crystal	symmetry	method	remark	electron band mass [m0]
InAl4PSb4	I-4	DFT-PBEsol	doubtful	0.31
BaSr2CaTe4	Cmmm	TASK	doubtful	0.38
In2CH2	P-3m1	TM	-	0.45
CaAgSI	R-3m	r2SCAN+D3(BJ)	-	0.41